GeCrTe3, Al substituting for Cr in a sheet, 1 in 6 | PBE | total spin moment per cell: 15 μB | largest atomic spin magnetic moment: 3.537 μB
AlFeBi₂O₆ (R3, rhombohedral), Zn substituting for Fe, 1 in 4 | PBEsol (remark: not the ground state) | total spin moment per cell: 14 μB | largest atomic spin magnetic moment: 3.688 μB
Sn₂TiSe₆ (P3̄m1, trigonal), In substituting for Sn, 1 in 8 | LDA (remark: doubtful: the moment doesn't fit the electron count, so bands are partly filled on this k-mesh) | total spin moment per cell: 0.717 μB | largest atomic spin magnetic moment: 0.054 μB
ZnN2O6 (Pa-3), Ga substituting for Zn, 1 in 4 | PBEsol | total spin moment per cell: 0.998 μB | largest atomic spin magnetic moment: 0.069 μB
Ge₃Si₅ (Amm2, orthorhombic), neutral Si vacancy (next to 4 Si), under +4.5% of biaxial strain in the (001) plane, 32-atom cell | MS2 (remark: doubtful: the moment doesn't fit the electron count, so bands are partly filled on this k-mesh) | total spin moment per cell: 0.667 μB | largest atomic spin magnetic moment: 0.117 μB
LiF (Fm3̄m, cubic), O substituting for F, 1 in 27 | vdW-DF2 | total spin moment per cell: 1 μB | largest atomic spin magnetic moment: 0.863 μB
Sn₃Zn₂HgP₆ (P4̄m2, tetragonal), Nb substituting for Sn (site 2 of 2), 1 in 6 | HSE03 (remark: doubtful: a missing or small moment may come from starting with too little spin, or none) | total spin moment per cell: 0.000 μB | largest atomic spin magnetic moment: 0.001 μB
rock-salt AlN, C substituting for N, 6.25% C | WC (remark: doubtful) | total spin moment per cell: 0.342 μB | largest atomic spin magnetic moment: 0.110 μB
Fe₂O₃ (R3̄c, rhombohedral), Pb substituting for Fe, 1 in 16 | HSE06 | total spin moment per cell: 26 μB | largest atomic spin magnetic moment: 3.853 μB
B3N2P (R32), C substituting for N (site 2 of 2), 1 in 12 | PBE+D3(BJ) (remark: doubtful: the moment doesn't fit the electron count, so bands are partly filled on this k-mesh) | total spin moment per cell: 0.556 μB | largest atomic spin magnetic moment: 0.124 μB
α-BiB3O6 (C2), Sn substituting for B (3-fold site), 1 in 12 | PBE | total spin moment per cell: 1 μB | largest atomic spin magnetic moment: 0.622 μB
WMo3S2Se6 (Cm), Bi substituting for Mo (site 1 of 3), 1 in 6 | PBE (remark: doubtful: the moment doesn't fit the electron count, so bands are partly filled on this k-mesh) | total spin moment per cell: 0.808 μB | largest atomic spin magnetic moment: 0.191 μB
Zn₃HgS₄ (P4̄m2, tetragonal), neutral Hg vacancy, under +1.2% of biaxial strain in the (001) plane (on the ordered crystal's own axes), 32-atom cell | PBEsol (remark: doubtful) | total spin moment per cell: 0.421 μB | largest atomic spin magnetic moment: 0.028 μB
GeHfO₄ (F4̄3m, cubic), Ga substituting for Hf, 1 in 4 | PBEsol | total spin moment per cell: 1 μB | largest atomic spin magnetic moment: 0.179 μB
K2NaCl3 (P-3m1), Hg substituting for Na, 1 in 4 | revPBE (remark: doubtful: a missing or small moment may come from starting with too little spin, or none) | total spin moment per cell: 0.000 μB | largest atomic spin magnetic moment: 0.000 μB
NaIO2F2 (Cmcm), Cd substituting for Na, 1 in 4 | PBEsol (remark: doubtful) | total spin moment per cell: 0.334 μB | largest atomic spin magnetic moment: 0.073 μB